Calculated properties

We ran DFT (PBEsol) on the band of the rock of CH3 bonded to C (mixed with the rock of CH2 bonded to C and N; the 3rd highest in wavenumber of 3 such; 2 modes per cell) at the reacting site after the step N-H* + Hf(NEtMe)4 → N-Hf(NEtMe)3* + HNEtMe on AlN(10-10) fully covered with Al–NH<sub>2</sub> and N–H groups (one adsorbate per top-layer Al or N) (0.9 nm² cell) (remark: not checked against measurements; the product may have lower forms) and found that its IR intensity per cell with the field normal to the surface is 1.3 km/mol.
We ran ωB97M-V/SMD//B3LYP-D4 on Si–C bond cleavage in the SiC or SiCO cluster model SiF<sub>3</sub>-CH<sub>2</sub>SiH<sub>3</sub> by HF in aqueous solution (3 further explicit waters, etchant at 1 mol/L, associative path) (remark: this method missed its lab check; the change with temperature is unreliable) and found that its effective activation Gibbs energy at 80 °C (maximum rise above the lowest preceding minimum, reactants included) is 151.0 kJ mol⁻¹ and its log10 of the pseudo-first-order Eyring rate constant per bond in s⁻¹ at 80 °C and 1 mol/L etchant is -9.5.
We ran B3LYP-D4/C-PCM with 12 explicit outer waters on the [Co(CH<sub>3</sub>S)(H<sub>2</sub>O)<sub>5</sub>]⁺ cation in water (octahedral, quartet, ligand bound by 1 thiol S; ligand, in any protonation state: methanethiolate) and found that its mean bond length from Co to the ligand's thiol S is 2.389 Å, its mean Co–O(H2O) bond length is 2.186 Å, its count of donated hydrogen bonds to outer-sphere water is 10 and its number of hydrogen bonds donated to the solute by outer-shell water molecules is 5.
When vacancy-assisted Pt migration in ZrN (Fm-3m) (on N's site, paired with a vacancy of N, rich limits set by the pure elements or spontaneous vacancies, ignoring other compounds) is calculated with optB86b-vdW on r2SCAN geometries (remark: the same calculation in r2SCAN missed its lab check; diffusion in real samples may be far faster), the Zr-rich activation energy for diffusion via equilibrium vacancies is 3.46 eV and the N-rich activation energy for diffusion via equilibrium vacancies is 6.28 eV.
We ran DFT (PBEsol) on polar orthorhombic (Pca2_1) Hf<sub>0.5</sub>Zr<sub>0.5</sub>O<sub>2</sub>, Sc on 6.25% of cation sites, compensating O vacancies on 1.56% of O sites, uncompensated O vacancies on 1.56% of O sites (stress-free, one quasi-random Hf15Zr15Sc2O62 cell, uniform polarization reversal through the tetragonal structure) (remark: the same calculation in r2SCAN+rVV10 missed its lab check; real films switch at far lower fields) and found that its intrinsic coercive field from the maximum slope of the switching path, forward is 11.2 MV/cm and its intrinsic E<sub>c</sub> from the steepest slope of the path (backward) is 9.7 MV/cm.
We ran HSE06 on r2SCAN geometries on a Zn atom (neighbours O at 1.96, 2.01, 2.15, 2.20 and 2.41 Å; H at 1.81 Å; nearest metal Zn at 2.82 Å; 1.81 Å from the defect) at interstitial H (charge 0; as H on metal; nearest metals Zn at 1.8 Å, Zn at 1.8 Å, Ga at 2.9 Å, Ga at 2.9 Å and Zn at 3.2 Å) in In-Ga-Zn oxide (amorphous, 1:3:6 metal atomic ratio) (remark: a learned potential made the glass; the structure isn't a minimum in HSE06; this form is never the stable one in HSE06) and found that its s-projected atomic spin population (PAW sphere) is -0.003 electrons, its α minus β p-electron population in the atom's PAW sphere is 0.013 electrons and its d spin density integrated over the atom's PAW sphere is 0.041 electrons.
When tBuOH adsorbed on fluorinated monoclinic HfO2(-111), with 18.3 F per nm² (coverage 0.76 per nm², intact) is calculated with r2SCAN+rVV10 (remark: the surface is metastable, as it has a lower form; a bond of the surface opens), the Bader net charge on the adsorbed molecule or its fragments is 0.11 e and the adsorption-induced change in vacuum level, ΔE<sub>vac</sub> is -0.74 eV.
When one CO molecule in amorphous Si4O5N2 is calculated with rev-vdW-DF2 on r2SCAN+rVV10 geometries (remark: not checked against measurements; a learned potential made the glass; for the intact gas, which may also react with the glass; in some cells a lower site may be missing), the solution energy at the most stable site (relative to the free gas, negative if bound, median of 5 cells) is -0.07 eV.